Q: What does r2SCAN+rVV10 give for Sn3NbTe5 [Cmcm]?
A: The maximum local magnetic moment is 1.52 μB, the saturation magnetic polarisation J_s is 0.00 T, the abs((N_↑ − N_↓)/(N_↑ + N_↓)) at E_F is 0.00 % and the energy of the lowest non-ferromagnetic order relative to the ferromagnetic state is -174 meV per magnetic atom.

Task: estimate the r²SCAN result for LiMn2Pd3 [P4/nmm].
Answer: maximum local magnetic moment 4.15 μB, saturation magnetic polarisation J_s 0.01 T, abs((N_↑ − N_↓)/(N_↑ + N_↓)) at E_F 1 % and energy of the lowest non-ferromagnetic order relative to the ferromagnetic state -74 meV per magnetic atom

Q: What does r2SCAN+rVV10 give for Cr2SnBi4 [P-3m1]?
A: The maximum local magnetic moment is 2.94 μB.

Q: What does r²SCAN give for CaTiSe2 [C2/m] (remark: the magnetic order is undecided)?
A: The maximum local magnetic moment is 1.47 μB, the saturation magnetic polarisation J_s is 0.02 T, the abs((N_↑ − N_↓)/(N_↑ + N_↓)) at E_F is 5 % and the energy of the lowest non-ferromagnetic order relative to the ferromagnetic state is -47 meV per magnetic atom.

Task: estimate the r2SCAN+U result for Ac2FeAlO6 [P4/nbm].
Answer: maximum local magnetic moment 3.90 μB, saturation magnetic polarisation J_s 0.00 T and energy of the lowest non-ferromagnetic order relative to the ferromagnetic state -240 meV per magnetic atom

Q: What does r2SCAN+U give for Sr3NiO5 [C2/m] (remark: the magnetic order is undecided)?
A: The maximum local magnetic moment is 0.34 μB, the saturation magnetic polarisation J_s is 0.00 T and the energy of the lowest non-ferromagnetic order relative to the ferromagnetic state is 0.0 meV per magnetic atom.

Q: What does r2SCAN+rVV10 give for BiInNbTe5 [P1] (remark: the magnetic order is undecided)?
A: The maximum local magnetic moment is 0.66 μB, the saturation magnetic polarisation J_s is 0.04 T, the abs((N_↑ − N_↓)/(N_↑ + N_↓)) at E_F is 39 % and the energy of the lowest non-ferromagnetic order relative to the ferromagnetic state is 0.0 meV per magnetic atom.

Q: What does r2SCAN+rVV10 give for Rb2TiNbSe4 [P3m1] (remark: the magnetic order is undecided)?
A: The maximum local magnetic moment is 0.82 μB, the saturation magnetic polarisation J_s is 0.06 T, the abs((N_↑ − N_↓)/(N_↑ + N_↓)) at E_F is 98 % and the energy of the lowest non-ferromagnetic order relative to the ferromagnetic state is 0.0 meV per magnetic atom.

Task: estimate the r2SCAN+rVV10 result for Rb3Cr2Se4 [C2/c] (remark: the magnetic order is undecided).
Answer: maximum local magnetic moment 3.20 μB, saturation magnetic polarisation J_s 0.29 T and energy of the lowest non-ferromagnetic order relative to the ferromagnetic state 2 meV per magnetic atom

Task: estimate the r2SCAN+U result for MnNbO4 [I41md].
Answer: maximum local magnetic moment 3.42 μB, saturation magnetic polarisation J_s 0.00 T and energy of the lowest non-ferromagnetic order relative to the ferromagnetic state -15.1 meV per magnetic atom

Task: estimate the r²SCAN result for Ni3Al2O8 [C2/m].
Answer: maximum local magnetic moment 1.02 μB, saturation magnetic polarisation J_s 0.20 T, abs((N_↑ − N_↓)/(N_↑ + N_↓)) at E_F 100 % and energy of the lowest non-ferromagnetic order relative to the ferromagnetic state 20 meV per magnetic atom

Task: estimate the r2SCAN+rVV10 result for K3TiMn2P3S [Cm].
Answer: maximum local magnetic moment 3.98 μB, saturation magnetic polarisation J_s 0.00 T and energy of the lowest non-ferromagnetic order relative to the ferromagnetic state -93 meV per magnetic atom

Task: estimate the r²SCAN result for Zr2Mn5Sn3 [I4/mmm].
Answer: maximum local magnetic moment 3.98 μB, saturation magnetic polarisation J_s 0.00 T, abs((N_↑ − N_↓)/(N_↑ + N_↓)) at E_F 0.00 % and energy of the lowest non-ferromagnetic order relative to the ferromagnetic state -91 meV per magnetic atom

Q: What does r2SCAN+rVV10 give for MoMn3As3 [C2/m] (remark: the magnetic order is undecided)?
A: The maximum local magnetic moment is 3.75 μB, the saturation magnetic polarisation J_s is 0.79 T, the abs((N_↑ − N_↓)/(N_↑ + N_↓)) at E_F is 6 % and the energy of the lowest non-ferromagnetic order relative to the ferromagnetic state is -22 meV per magnetic atom.

Task: estimate the r2SCAN+U result for Mg7NiMn6O14 [R-3].
Answer: maximum local magnetic moment 4.24 μB, saturation magnetic polarisation J_s 0.00 T and energy of the lowest non-ferromagnetic order relative to the ferromagnetic state -31.9 meV per magnetic atom

Q: What does r²SCAN give for Ba3Nb2Mo2O12 [C2/c]?
A: The maximum local magnetic moment is 0.78 μB, the saturation magnetic polarisation J_s is 0.00 T and the energy of the lowest non-ferromagnetic order relative to the ferromagnetic state is -80 meV per magnetic atom.